crystal	symmetry	case	functional	phonon cutoff energy [meV]
Sr3Ir4Ga4	I-43m	-	PBEsol + SOC	34
TmNi₄P₂	P4₂/mnm	-	r2SCAN meta-GGA	49
YbIrIn₅	P4/mmm	-	PBEsol + SOC	23
2H-molybdenum(IV) telluride	-	conduction electrons	PBEsol on HSE06 bands + SOC	36